Formula  Space group  System  Method  Remark  Result  measured
LaAg<sub>3</sub>O<sub>6</sub> (lanthanum silver oxide)  C2/m, no. 12  -  r2SCAN+rVV10  -  magnetic moment per atom 0.00 Bohr magnetons per atom  -
LaAgO<sub>2</sub> (lanthanum silver oxide)  R-3m, no. 166  -  PET-OMat, on slabs that it relaxed and DFT didn't  -  ⟨γ⟩_Wulff (MLIP-only slab relaxation) 0.48 J/m2; area fraction of the dominant facet family in the Wulff shape (slabs relaxed by MLIP only) 89 %; flatness of the Wulff construction from ML-relaxed slabs without DFT relaxation 1; equilibrium morphology elongation from slabs optimized solely with a machine-learned force field 1.61; Wulff shape sphericity from slabs relaxed only with a machine-learned potential 0.81  -
CsBi<sub>2</sub>F<sub>7</sub> (cesium bismuth fluoride)  Pmmn, no. 59  -  DD-r2SCANH with spin-orbit coupling  -  computed band gap 6.66 eV  -
NiZrS<sub>2</sub> (nickel zirconium sulfide)  P3m1, no. 156  -  HSE  -  volume per atom 16.9 Å³ per atom  -
Li2PdCl6  R-3  -  HSE06+D3  -  electronic dielectric constant 3.93; min ω<sub>opt</sub>(Γ) 94 cm-1; wavenumber of the highest vibrational mode at the Brillouin zone center with TO–LO splitting 389 cm-1  -
2H-PbI2  P-3m1  -  HSE  -  computed smallest valence-to-conduction band separation at the same k-point 2.93 eV  band gap 2.3 eV (hexagonal, 300 K, direct)
MgO (magnesium oxide)  Fm-3m, no. 225  -  r²SCAN  -  crystallographic density D<sub>x</sub> 3.60 g/cc; E<sub>hull</sub> (compound itself excluded from the hull) -1570 meV/atom; cohesive energy per atom 5.25 eV/atom  density 3581 kg/m³ (periclase, X-ray density), cohesive energy 5.1747 eV per atom (298 K)
LaZrOs<sub>4</sub> intermetallic  P-3m1, no. 164  -  GGA-PBE  -  computed band gap 0.00 eV  -
rock-salt KBr  Fm-3m  -  r²SCAN  -  crystallographic density D<sub>x</sub> 2.74 g/cc; E<sub>hull</sub> (compound itself excluded from the hull) -304 meV/atom; cohesive energy per atom 3.08 eV/atom  density 2.75 g/cm³ (rocksalt), cohesive energy 2.94 eV per atom (NaCl structure)
ThPd intermetallic  Pnma, no. 62  (001)-oriented surface  r2SCAN+rVV10  -  work function 3.21 eV  -
tetragonal barium peroxide  -  NSP calculation  r2SCAN+rVV10  -  computed smallest valence-to-conduction band separation at the same k-point 2.63 eV  -
defect complex of a threefold-coordinated vacancy and an adjacent scandium impurity in HfO<sub>2</sub> at Δμ(O) = −2.8 eV  -  -  VASP (HSE06 single points, Freysoldt)  Fermi level 2 eV below the conduction edge  defect formation energy (DFE) 2.46 eV  -
NiH (nickel hydride)  Fm-3m, no. 225  -  r2SCAN+rVV10  -  crystallographic density D<sub>x</sub> 8.03 g/cc; cohesive energy per atom 3.65 eV/atom; DOS at E<sub>F</sub> 0.37 per eV per atom  -
Pt<sub>5</sub>AlP (platinum aluminum phosphide)  P4/mmm, no. 123  (113)-oriented surface  r²SCAN  -  surface formation energy 1.63 J/m2  -
CuCs<sub>2</sub>HS<sub>2</sub>  P2<sub>1</sub>/m, no. 11  (10-1)-oriented surface  r2SCAN+rVV10  -  surface formation energy 0.26 J/m2  -
Li<sub>2</sub>NiO<sub>3</sub> (lithium nickel oxide)  C2/m, no. 12  -  r²SCAN  -  bulk modulus B<sub>0</sub> 134 GPa  -
BaLaIr<sub>4</sub> intermetallic  F-43m, no. 216  -  GGA-PBE  -  ΔH<sub>f</sub> -0.38 eV/atom  -
AlN: AlN with 2 B and 1 Si added, and 2 Al removed, in charge state +2, structure 9d1e8d  -  -  Ours   (PBEsol)  -  relative energy (starting structure = 0) -0.41 eV  -
NiPtBe<sub>2</sub> intermetallic  Fm-3m, no. 225  (111)-oriented surface, NSP calculation  GGA-PBE  -  surface formation energy 2.18 J/m2  -
Ca<sub>3</sub>Y<sub>2</sub>O<sub>6</sub> (calcium yttrium oxide)  C2/m, no. 12  -  r²SCAN  -  volume per atom 14.9 Å³ per atom  -
Cs<sub>2</sub>MgF<sub>4</sub> (cesium magnesium fluoride)  Pnma, no. 62  -  r²SCAN  -  computed smallest valence-to-conduction band separation at the same k-point 7.09 eV  -
Ba<sub>2</sub>PdBi intermetallic  Fm-3m, no. 225  (111)-oriented surface  r²SCAN  perhaps lowered by a distortion  surface formation energy 0.18 J/m2  -
Ba(BrO<sub>3</sub>)<sub>2</sub> (barium bromate)  C2/c, no. 15  -  r²SCAN  -  crystallographic density D<sub>x</sub> 3.99 g/cc; E<sub>hull</sub> (compound itself excluded from the hull) 119 meV/atom; cohesive energy per atom 3.16 eV/atom  -
Sn in Si(001) under −2.3% strain exposed to Sb at Δμ_Sb = −0.02 eV  -  -  Ours   (r2SCAN)  -  excess surface free energy per unit area 0.340 J/m2; clearing potential Δμ<sub>clear</sub> -1.01 eV; distance in Δμ to the closest phase boundary 0.99 eV; segregation energy ΔE<sub>seg</sub> -0.344 eV  -
Ga<sub>30</sub>In<sub>6</sub>N<sub>36</sub> doped with strontium  -  -  HSE06 configuration-coordinate curves (equal parabolas), with PBE+U band edges corrected to HSE06  -  hole-capture barrier energy 0.121 eV  -
Th<sub>5</sub>O<sub>8</sub>Te<sub>2</sub>  I4/mmm, no. 139  -  HSE  -  computed band gap 1.67 eV  -
Ti-doped MoSe<sub>2</sub> (10^15.8 cm⁻³) grown at 1100 °C with an anion share of 0.7  -  -  VASP (PBEsol with hybrid band edges)  in holes, at the solubility limit  log₁₀ of the upper limit on doping in cm⁻³ 17.52  -
UZrSi (uranium zirconium silicide)  P4/nmm, no. 129  -  r²SCAN  -  crystallographic density D<sub>x</sub> 10.23 g/cc; cohesive energy per atom 5.92 eV/atom; DOS at E<sub>F</sub> 0.662 per eV per atom  -
P-doped CdTe (10^16.8 cm⁻³) grown at 480 °C with an anion share of 0.42  -  -  Ours   (r2SCAN)  in holes, at the solubility limit  log₁₀ of the upper limit on doping in cm⁻³ 18.15  -
CaHPO4  Cc  -  r²SCAN  -  ΔH<sub>f</sub> -2.57 eV/atom  CaHPO4 (P-1): formation enthalpy -435.2 kcal/mol (298 K)
(⅓ ML As + ⅓ ML Cl + ⅓ ML F)/Ge(111) at strain ε = +3%  -  -  VASP (PBE)  -  E<sub>graft</sub> -0.265 eV per site  -
Sr<sub>3</sub>Pd<sub>2</sub>As<sub>2</sub> (strontium palladium arsenide)  Immm, no. 71  -  r²SCAN  -  crystallographic density D<sub>x</sub> 5.66 g/cc; cohesive energy per atom 3.79 eV/atom; DOS at E<sub>F</sub> 0.31 per eV per atom  -